{"compound": "amorphous In2O3", "system": "In atom (bonded to 5 O at 2.09 to 2.19 Å), defect-free, quenched sample 2", "method": "LAK on r2SCAN geometries", "remark": "such values missed their lab check, which had only other elements; a learned potential made the glass; the sign means little, as η is near 1", "quadrupole coupling C_Q of ¹¹⁵In [MHz]": -145}
{"compound": "free-standing (-111) slab of monoclinic (P21/c) HfO2 with 6 cation layers", "system": "bare, doped with 1 Al for Hf and 1 F for O per 44 Å² cell, dopants in the outermost cation layer", "method": "r2SCAN on r2SCAN+rVV10 geometries", "remark": "the same calculation in r2SCAN+rVV10 missed its lab check", "segregation energy from the film's middle (negative if favorable) [eV per Al]": -1.077}
{"compound": "Pt2Al3", "space_group": "P-3m1, No. 164", "system": "Al interstitial", "method": "LAK + defect scattering theory", "remark": "not checked against measurements", "residual resistivity in the dilute limit (averaged over directions) [μΩ cm per at.%]": 4.70}
{"compound": "the gas-phase ligand exchange WOF4 + AlH3 → WH(O)F3 + AlH2F", "method": "transition-state theory with Eckart tunneling on r2SCAN-D4//ωB97X-D3(BJ)", "remark": "not checked against measurements; in ωB97M-V at 300 °C it's limited by collisions, so only an upper bound; overstated, as the saddle lies below the reactants", "log10 of the rate constant in cm³ molecule⁻¹ s⁻¹ (100 °C, high-pressure limit)": -9.4, "log10 of the rate constant in cm³ molecule⁻¹ s⁻¹ (200 °C, high-pressure limit)": -9.3, "log10 of the rate constant in cm³ molecule⁻¹ s⁻¹ (300 °C, high-pressure limit)": -9.3, "log10 of the rate constant in cm³ molecule⁻¹ s⁻¹ (400 °C, high-pressure limit)": -9.2}
{"compound": "[MoO(O2)2(H2O)2](aq) + H2O2(aq) = [MoO(H2O2)(O2)2(H2O)](aq) + H2O", "system": "ligand, in any protonation state: peroxide", "method": "PBE0-D3(BJ)/SMD//B3LYP-D4 with no outer waters", "remark": "not checked against measurements, and ωB97M-V/SMD's mean absolute error on binding constants is 8.1 log units", "log10 of the equilibrium constant at 25 °C": -2.5}
{"compound": "divanadium nitride", "space_group": "P-31m, No. 162", "system": "Co at the N position, most favorable crystallographically distinct site", "method": "r²SCAN", "remark": "not checked against measurements", "solution energy (against bulk Co and N2) [eV]": 5.57}
{"compound": "α-cristobalite SiO2 (101) with silanol number αOH = 4.9 nm⁻² (single silanols)", "system": "Hf atom (in C3H7Cl2HfO; bonded to O and 2 Cl, and to 2 O of the surface) of the adsorbed product of the step O-HfCl3* + iPrOH → O-HfCl2(OiPr)* + HCl (earlier: HfCl4 binds at O-H and loses Cl as HCl), surface coverage 0.61 nm⁻²", "method": "r2SCAN ΔSCF on r2SCAN+rVV10 geometries", "remark": "its lab check passed, but had no case like this; its calibration, in a metal, may not carry over; the product may have lower forms; less sure for a transition metal in a compound", "core-level Hf 4f7/2 binding energy (from the vacuum level of the adsorbate-free surface, calibrated to one measured line) [eV]": 22.70}
{"compound": "a-Al2O3 with an OH site density of 7.2 sites/nm²", "system": "reaction O-H* + MoOCl4 → O-MoOCl3* + HCl at a full inhibitor layer of aniline (bound by aniline + OH* → C6H6N* + H2O; 4.5 per nm²), 1.11 nm² surface unit cell, gas-phase pressure of 10 Pa", "method": "transition-state theory on rev-vdW-DF2//r2SCAN+rVV10", "remark": "not checked against measurements; from a constrained structure, not a true saddle; one patch of a glass that a learned potential made; the adsorbed precursor is ionized, so this holds only at about one per cell; the slab has a lower form; with estimated vibrations", "Arrhenius activation energy of the reaction from the adsorbed state (400 °C) [eV]": 3.34, "log10 of the rate constant of the reaction from the adsorbed state in s⁻¹ (400 °C)": -13.0}